[HSE06] SrO₂ (space group I4/mmm, tetragonal): theoretical minimum direct band gap = 4.67 eV
[r2SCAN] Tm5Pb3Ge (space group P63/mcm): logarithmic moment ω_log of the Eliashberg spectral function at the r2SCAN level = 8.5 meV, clean-limit London penetration depth (r2SCAN) = 122 nm, ξ0 (clean limit, r2SCAN) = 711 nm, λ⟨ω²⟩ (r2SCAN) = 49 meV²
[r2SCAN+rVV10] RbSbS₂ (space group C2/c, monoclinic): bulk modulus B0 = 18 GPa
[r2SCAN] AlGa₂N₃ (space group Imm2, orthorhombic): atomic volume = 11.1 Å3/atom
[r2SCAN] Cd2TeO5 (space group C2/c): atomic volume = 12.9 Å3/atom
[r2SCAN+rVV10] HoRb₅O₄ (space group Pmmn, orthorhombic): crystal density = 4.46 g cm⁻³, energy above the lowest-energy combination of other phases = 27 meV atom⁻¹
[r2SCAN] YBiAl2O6 (space group R3), (11-23) surface: specific surface energy = 1.36 J/m²
[HSE06] TaFeAs (space group F-43m): theoretical minimum direct band gap = 2.56 eV
[HSE06] ZnGa2TiN4 (space group I-42m): net magnetization = 0.00 Bohr magnetons per atom
[r2SCAN] HfZrAs2 (space group R-3m): shear modulus μ = 68 GPa, E = 173 GPa
[r2SCAN] Sc₄SeS₄ (space group C2/m, monoclinic): bulk modulus B0 = 73 GPa
[r2SCAN] In₄S₅ (space group I4/m, tetragonal): shear modulus μ = 32 GPa, E = 83 GPa
[r2SCAN+rVV10] MoWSe₂S₂(101̄5) slab (space group P6̄m2, hexagonal) (remark: may be polar): specific surface energy = 1.13 J/m²
[Boltzmann equation in the hybrid HSE06] AlGaN₂ (space group P3m1, trigonal), temperature: 300: average lattice thermal conductivity at room temperature (HSE06) = 191.6 W/(m·K), lattice thermal conductivity along the least conductive direction at room temperature (BTE, HSE06) = 140.43 W/(m·K), HSE06 Boltzmann-transport lattice thermal conductivity anisotropy (highest/lowest direction) at room temperature = 1.55, average phonon linewidth-to-frequency ratio at room temperature from the Boltzmann transport equation with HSE06 = 0.30 %, wave-like tunneling fraction of κL at room temperature from the Boltzmann transport equation with HSE06 = 0.02 %
[r2SCAN] CdBi₂Se₄ (space group Fd3̄m, cubic): bulk modulus B0 = 53 GPa
[r2SCAN] NbZr₂Se (space group P4/nmm, tetragonal): atomic volume = 21.4 Å3/atom
[r2SCAN+rVV10] AlGaSi₂As₂ (space group P6₃mc, hexagonal): heat of formation = -0.28 eV per atom
[r2SCAN] LaCa₂GeN (space group P4/mbm, tetragonal): net magnetization = 0.00 Bohr magnetons per atom
[Boltzmann equation in r2SCAN] AlY₃O₆ (space group Cmc2₁, orthorhombic): fraction of the phonon thermal conductivity carried by interband tunneling at room temperature (r2SCAN BTE) = 8.48 %, mean relative spectral width of the phonon modes at room temperature from Boltzmann transport theory at the r²SCAN level = 1.81 %
[r2SCAN+rVV10] GaCd₂SbS₂ (space group Cmc2₁, orthorhombic): bulk modulus B0 = 58 GPa
[r2SCAN+rVV10] SrB₂O₄ (space group Pbcn, orthorhombic): heat of formation = -2.95 eV per atom
[r2SCAN+rVV10] MgBr₂ (space group P3̄m1, trigonal): crystal density = 3.85 g cm⁻³, energy of cohesion = 3.30 eV per atom; vs expt.: density = 3.72 g/cm³ (given as specific gravity), cohesive energy = 3.12 eV per atom (heats of formation)
[r2SCAN] CuLaO₂ (space group P6₃/mmc, hexagonal): average sound velocity vm = 2.42 km s⁻¹, maximum sound velocity over all directions = 6.18 km s⁻¹, min. single-crystal sound speed (all directions) = 1.39 km s⁻¹, longitudinal acoustic impedance of the polycrystalline aggregate = 27.8 MRayl, Cahill minimum thermal conductivity κ_min at room temperature = 0.71 W/(m·K)
[r2SCAN, with independent particles] 4H-InN, gap: HSE06, wavelength: 212, period: 110, width: 33, height: 165: Re(ñ) of the film at 212 nm = 2.15, k_film(212 nm) = 1.08